Compound & System & Functional & Remark & Result \\
\hline
Zn(C2H5)F(ads) → ZnF(ads) + C2H5(ads) on Ru(0001) & - & r²SCAN+rVV10//rev-vdW-DF2 & the same calculation in rev-vdW-DF2 missed its lab check; the saddle is mainly another motion than the bond's breaking & E_TS − E_IS, with the adsorbed reactant as initial state 0.13 eV; apparent activation energy relative to the gas-phase reactant -1.74 eV \\
CH3NH_ads → CH2NH_ads + H_ads on aluminum-terminated Al3Ti(110) & - & optB88-vdW//rev-vdW-DF2 & the same calculation in rev-vdW-DF2 missed its lab check & E_TS − E_IS, with the adsorbed reactant as initial state 1.50 eV \\
the reaction CHC(CF3)O* → CC(CF3)O* + H* on Ir(111) & - & r²SCAN+rVV10//rev-vdW-DF2 & the same calculation in rev-vdW-DF2 missed its lab check & E_TS − E_IS, with the adsorbed reactant as initial state 0.49 eV \\
acac* → CH3C(O)CHC(CH2)O* + H* on the Rh(211) surface & acac: acetylacetonate & r²SCAN+rVV10//rev-vdW-DF2 & the same calculation in rev-vdW-DF2 missed its lab check; the slab's lower magnetic state isn't used & E_TS − E_IS, with the adsorbed reactant as initial state 0.52 eV \\
reaction Al(Me-amd)Cl2* → AlCl2* + Me-amd* on Al-terminated θ-CuAl2(001) & Me-amd: N,N'-dimethylacetamidinate & RPBE//rev-vdW-DF2 & - & E_TS − E_IS, with the adsorbed reactant as initial state 0.21 eV; apparent activation energy relative to the gas-phase reactant 0.08 eV \\
C2H2(ads) → CHC(ads) + H(ads) on the Mo(321) surface & - & r²SCAN+rVV10//rev-vdW-DF2 & the same calculation in rev-vdW-DF2 missed its lab check & E_TS − E_IS, with the adsorbed reactant as initial state 0.75 eV; apparent activation energy relative to the gas-phase reactant -3.43 eV \\
SiF2I2_ads → SiF2I_ads + I_ads on silicon-terminated NbSi2(10-12) & - & r²SCAN+rVV10//rev-vdW-DF2 & the same calculation in rev-vdW-DF2 missed its lab check; the saddle is mainly another motion than the bond's breaking & E_TS − E_IS, with the adsorbed reactant as initial state 0.18 eV; apparent activation energy relative to the gas-phase reactant -0.35 eV \\
the reaction CHOH* → COH* + H* on Si-terminated tetragonal MoSi2(112) & - & r²SCAN+rVV10//rev-vdW-DF2 & the same calculation in rev-vdW-DF2 missed its lab check; the surface itself rearranges & E_TS − E_IS, with the adsorbed reactant as initial state 1.23 eV \\
CH3CH2C(a) → CH3CHC(a) + H(a) on Al3Sc(111)-Al/Sc & - & rev-vdW-DF2 & this method missed its lab check & E_TS − E_IS, with the adsorbed reactant as initial state 0.49 eV \\
SiHN(CH3)2(ads) → SiN(CH3)2(ads) + H(ads) on Si-terminated PtSi(011) (axes b < a < c) & - & r²SCAN+rVV10//rev-vdW-DF2 & the same calculation in rev-vdW-DF2 missed its lab check & E_TS − E_IS, with the adsorbed reactant as initial state 0.64 eV \\
SiIN(CH3)2* → N(CH3)2* + SiI* on Si-terminated C54-TiSi2(111) & - & r²SCAN+rVV10//rev-vdW-DF2 & the same calculation in rev-vdW-DF2 missed its lab check & E_TS − E_IS, with the adsorbed reactant as initial state 0.59 eV \\
splitting of adsorbed CN into C and N adatoms on Ni/Si-terminated NiSi(111) & - & optB88-vdW//rev-vdW-DF2 & the same calculation in rev-vdW-DF2 missed its lab check & E_TS − E_IS, with the adsorbed reactant as initial state 1.37 eV \\
reaction Ta(NH3)Cp(CO)2* → Ta(NH3)Cp(CO)* + CO* on N-terminated ε-TaN(10-11) & - & optB88-vdW//rev-vdW-DF2 & the same calculation in rev-vdW-DF2 missed its lab check; a bond is so stretched that an adsorbate may be little more than its pieces; a pose with a barely broken bond is lower; the barrier may be far too high, as the path may not begin at the reactant's lowest pose; an earlier saddle may be higher & E_TS − E_IS, with the adsorbed reactant as initial state 0.29 eV \\
dissociation step *Al(C2H5)2F → *Al(C2H5)F + *C2H5 on the (110) facet of RhAl terminated by both Al and Rh & - & optB88-vdW//rev-vdW-DF2 & the same calculation in rev-vdW-DF2 missed its lab check & E_TS − E_IS, with the adsorbed reactant as initial state 0.19 eV; apparent activation energy relative to the gas-phase reactant -1.70 eV \\
CH2C(OH)CHCO(ads) → CH2C(O)CHCO(ads) + H(ads) on the Ni(111) surface & - & rev-vdW-DF2 & this method missed its lab check & E_TS − E_IS, with the adsorbed reactant as initial state 0.69 eV; apparent activation energy relative to the gas-phase reactant -1.76 eV \\
Al(CH3)2Br dissociation into Al(CH3)Br and CH3 on the Al-terminated (110) surface of γ-TiAl & - & optB88-vdW//rev-vdW-DF2 & the same calculation in rev-vdW-DF2 missed its lab check; the saddle has no imaginary mode on a rigid slab & E_TS − E_IS, with the adsorbed reactant as initial state 0.00 eV; apparent activation energy relative to the gas-phase reactant -1.33 eV \\
transfer of one H atom from adsorbed cyclo[C(CHCH3)CCCHCH] to the surface, giving cyclo[C(CHCH2)CCCHCH]*, on the silicon-terminated (111) facet of NiSi2 & - & optB88-vdW//rev-vdW-DF2 & the same calculation in rev-vdW-DF2 missed its lab check & E_TS − E_IS, with the adsorbed reactant as initial state 1.06 eV \\
SiH2Br_ads → SiHBr_ads + H_ads on silicon-terminated Mo3Si(110) & - & RPBE//rev-vdW-DF2 & - & E_TS − E_IS, with the adsorbed reactant as initial state 0.52 eV \\